Q: What does r2SCAN+rVV10 + harmonic transition-state theory on rescaled rev-vdW-DF2 geometries and vibrations give for H out-diffusion at the Mo(111) surface (H_sub → H_ads without quantum tunneling, 1.9 atoms nm⁻², minimum-energy sites, subsurface site taken within the first 2.15 Å) (remark: the same calculation in rev-vdW-DF2 missed its lab check; run without spin, though it may be magnetic)?
A: The log10 of the rate constant in s⁻¹ (200 °C) is 9.1, the log10 of the rate constant in s⁻¹ (300 °C) is 9.8 and the log10 of the rate constant in s⁻¹ (400 °C) is 10.4.

Task: estimate the r2SCAN meta-GGA result for polar orthorhombic (space group No. 29) HfO2 with Ca on 3.12% of cation sites, compensating V_O on 1.56% and uncompensated V_O on 3.12% of O sites (unstressed, one Hf31CaO61 SQS, uniform polarization inversion, polar → tetragonal → reversed polar) (remark: the same calculation in r2SCAN+rVV10 missed its lab check; probably an upper bound; real films switch at far lower fields).
Answer: intrinsic coercive field from the path's steepest slope (forward) 15.2 MV/cm and intrinsic coercive field from the path's steepest slope (backward) 12.9 MV/cm

Q: What does PBEsol on HSE06 geometries give for the sodium interstitial paired with a substitutional zinc impurity in diamond cubic silicon (charge 0, spin 1/2, about Cs symmetry, nucleus: Si with 3 Si at 2.33 to 2.40 Å, 1 Zn at 2.45 Å and 1 Na at 2.73 Å, 4.02 Å from the atom with the most spin, mean of 2 alike) (remark: probably depends on the cell's size; rough, as it's sensitive to the k-mesh; the isotropic part lacks core polarization)?
A: The isotropic ²⁹Si hyperfine coupling a is -4.06 MHz and the axial ²⁹Si hyperfine coupling b (A∥ = a + 2b) is -3.25 MHz.

Task: estimate the DFT (PBEsol) result for a supported Re_2 cluster on bare m-HfO2(-111) (lowest total energy among the structures sampled, no cluster-surface reaction) (remark: the same calculation in r2SCAN+rVV10 missed its lab check; rests on an intact structure that is metastable against reacting with the surface).
Answer: binding energy per atom against isolated adatoms (positive if bound) 1.59 eV, energy to detach one atom as an isolated adatom 3.19 eV, energy per atom relative to the bulk metal 4.48 eV and binding energy per atom against free atoms (positive if bound) 4.31 eV

Q: What does r2SCAN meta-GGA give for an O atom (bonded to 1 In and 2 Ga; 3.02 Å from the defect) at an O vacancy (charge +2; the missing O was bonded to 1 In, 1 Ga and 1 Zn; nearest metals In at 2.3 Å, Zn at 2.7 Å, Zn at 2.7 Å, Ga at 3.2 Å and Ga at 3.4 Å) in amorphous In-Ga-Zn oxide (In:Ga:Zn = 4:2:3) (remark: such values missed their lab check; a learned potential made the glass; includes a lasting rearrangement of the glass)?
A: The quadrupole coupling C_Q of ¹⁷O is 4.75 MHz and the field-gradient asymmetry η is 0.15.

Q: What does DFT (PBEsol) give for the band of the O-H stretch of OH bonded to Zn (one mode per cell) at the reacting site before the step Zn-O-H* + HfCl4 → Zn-O-HfCl3* + HCl (earlier: ZnMe2 binds at O-H and loses Me as CH4, then H2O replaces the grafted group's Me with OH, releasing CH4) on α-cristobalite SiO2(101) with 4.9 single silanols per nm² (1.6 nm² cell) (remark: such values missed their lab check in r2SCAN+rVV10)?
A: The harmonic wavenumber is 3726 cm-1.

Q: What does ωB97M-V//ωB97X-D3(BJ) give for gaseous Mo(vtms)(CO)4 (name: tetracarbonyl(vinyltrimethylsilane)molybdenum) (remark: not checked against measurements; a structure keeps a stray imaginary mode)?
A: The vertical ionization energy is 7.41 eV, the vertical electron affinity is 0.47 eV and the adiabatic electron affinity is 1.41 eV.

Q: What does r2SCAN meta-GGA give for an In atom (neighbours O at 2.08, 2.12, 2.17, 2.20, 2.21 and 2.62 Å; nearest metal Ga at 3.13 Å; 2.52 Å from the defect) at an O vacancy (charge +2; the missing O was bonded to 3 In and 1 Ga; nearest metals In at 2.4 Å, Ga at 2.5 Å, In at 2.5 Å, In at 2.6 Å and Ga at 3.3 Å) in a-InGaO (In:Ga = 2:1) (remark: not checked against measurements; a learned potential made the glass; includes a lasting rearrangement of the glass; without the cell's charged background, about 0.2 eV higher per unit of positive charge; with the core hole its sign may differ)?
A: The initial-state In 1s binding-energy shift (relative to its element's mean in the defect-free film) is 0.10 eV and the initial-state In 1s binding-energy shift (relative to the same atom without the defect) is 0.50 eV.

Task: estimate the HSE06 hybrid DFT result for B on N's site in h-BN [P63/mmc] (net spin 1 μB at charge -1 and 0 μB at charge -2).
Answer: transition level above valence band (-1/-2) 4.64 eV and transition level below conduction band (-1/-2) 0.90 eV

Q: What does rev-vdW-DF2//r2SCAN+rVV10 give for a neutral Te atom on Si's site in clean Si(001)-2×1 with −1.5% in-plane biaxial strain (periodic surface cell, 2.29 nm²) (remark: r2SCAN+rVV10 missed its lab check; may include the trapping of the dopant's carrier)?
A: The segregation energy from the ninth atomic layer to the second atomic layer (negative if favourable) is -1.22 eV and the segregation energy from the ninth atomic layer to the third atomic layer (between the dimer rows) (negative if favourable) is -0.52 eV.

Task: estimate the rev-vdW-DF2 result for Cl elimination from cyclo[C(CH3)(SiCl2)CHCHCHCH]* to cyclo[C(CH3)(SiCl)CHCHCHCH]* + Cl* on HfSi(210) with Si termination (axes b < c < a) (remark: this method missed its lab check).
Answer: activation barrier from the adsorbed reactant 0.04 eV

Q: What does a collision-limit estimate on PBE0-D3(BJ) give for the gas-phase reaction Ru(vtms)(CO)4 → Ru(CO)4 + SiMe3(vinyl) (vtms: vinyltrimethylsilane) (remark: not checked against measurements)?
A: The log10 of an upper bound on the high-pressure rate constant in s⁻¹ (200 °C) is 6.3 and the log10 of an upper bound on the high-pressure rate constant in s⁻¹ (300 °C) is 8.7.

Task: estimate the DD-PBE0 on r2SCAN geometries result for an extra Mo atom in amorphous CaMgSi2O6 (mean over cells' lowest sites) (remark: not checked against measurements; a learned potential made the glass).
Answer: transition level above valence band (+4/+3) 2.65 eV, transition level above valence band (+3/+1) 5.09 eV and transition level above valence band (+1/0) 5.70 eV

Q: What does r2SCAN meta-GGA give for a single Co interstitial in low-density amorphous SiO2 (defect charge 0, energetically preferred site of each cell, arithmetic mean over cells) (remark: not checked against measurements; the glass is a bond-switching model)?
A: The solution energy (against bulk Co) is 3.42 eV and the solution energy (against a free Co atom) is -1.21 eV.

Q: What does HSE06 hybrid DFT give for the fluorine interstitial paired with a manganese dopant on a gallium site in wurtzite gallium nitride [P6_3mc] (charge 0, spin 3/2, about Cs symmetry, nucleus: N with 3 Ga at 1.93 to 2.05 Å and 1 Mn at 1.97 Å, 1.97 Å from the atom with the most spin, mean of 2 alike)?
A: The principal ¹⁴N hyperfine value (smallest in size) is 0.15 MHz, the principal ¹⁴N hyperfine value (middle in size) is 1.39 MHz, the principal ¹⁴N hyperfine value (largest in size) is -8.56 MHz and the core-polarization part of the isotropic ¹⁴N hyperfine coupling is 2.92 MHz.

Q: What does r2SCAN meta-GGA give for WSi2 (C11b) (211) twin boundary with Mg on Si sites (solute on the most highly compressed Si site, 0.85 nm² of boundary per solute atom) (remark: not checked against measurements)?
A: The segregation energy from a substitutional site in bulk WSi2 (negative if bound) is 0.61 eV.

Q: What does TASK give for interstitial silicon near the interface of SiO2 on Si3N4 (2.4 Å from interface 1 inside amorphous Si3N4, coordinated by 2 N + 1 O + 1 Si in the +2 charge state and by 2 N + 1 Si in the -2 state) (remark: one site in one model; includes a wider rearrangement of the stack; the defect moves or rebonds away from this site; the same calculation in HSE06 missed its lab check)?
A: The transition level above valence band of amorphous Si3N4 (+1/0) is 1.28 eV.

Task: estimate the r2SCAN-D4//ωB97X-D3(BJ) result for the gas-phase ligand exchange MoOCl4 + CH3C(O)OH → MoO(CH3C(O)O)Cl3 + HCl (remark: the same calculation in ωB97M-V missed its lab check on activation energies; the saddle lies below the separated products).
Answer: activation enthalpy at 298 K (from separated reactants, singlet path) -15.1 kJ/mol

Task: estimate the r2SCAN meta-GGA result for an O atom (bonded to 1 In and 3 Zn at 1.98 to 2.15 Å) in amorphous multicomponent oxide with In, Ga and Zn cations in a mole ratio of 1:3:6 (non-defective cell, melt-quench realization 8) (remark: such values missed their lab check; a learned potential made the glass).
Answer: quadrupole coupling C_Q of ¹⁷O 1.88 MHz and field-gradient asymmetry η 0.88

Task: estimate the ωB97M-V/C-PCM//B3LYP-D4 result for SiF3(CH2SiH3) + S(O)2(OH)(OOH) → SiF3(OCH2SiH3) + H2SO4 (in water) (un-ionized molecules at 1 M in pure water, without explicit solvation) (remark: checked against only a few measurements).
Answer: Gibbs energy of reaction at 25 °C -314.4 kJ/mol

Task: estimate the HSE06 on r2SCAN geometries result for a Zn atom (bonded to 4 O at 1.90 to 2.11 Å) in a-InZnO (In:Zn = 5:1) (non-defective cell, melt-quench realization 6) (remark: such values missed their lab check; a learned potential made the glass).
Answer: quadrupole coupling C_Q of ⁶⁷Zn 23.1 MHz

Task: estimate the RPBE result for a single Si adatom on Hf(0001) (remark: the same calculation in r2SCAN+rVV10 missed its lab check on barriers; the slab's magnetism may be an artefact).
Answer: hopping diffusion barrier in the easiest direction 0.257 eV

Task: estimate the r2SCAN ΔSCF on HSE06 geometries result for an Al atom (bonded to 4 O at 1.73 to 1.82 Å; 3.0 Å from the defect's centre; 5.4 Å into the amorphous Al2O3 from the interface) at In on Al's site (charge 0; 5.1 Å into the amorphous Al2O3 from the interface) in a stack of amorphous Al2O3 film on amorphous InGaZnO4 (remark: atoms' shifts narrowly missed their lab check; one small model of the interface; the frozen core made Al's shifts 12% off in test molecules).
Answer: core-level Al 2p binding-energy shift (relative to the mean line inside the amorphous Al2O3 without the defect) -0.02 eV

Q: What does RPBE//r2SCAN+rVV10 give for the reaction Sn(PEt3)* + 4 F* → Sn vacancy + SnF4(PEt3)(g) at a top Sn atom (originally bonded to 6 F) on SnF4 surface with (001) orientation (1.65 nm^2 surface supercell) (remark: not checked against measurements; a state may be metastable)?
A: The desorption energy of the etch product is 1.94 eV.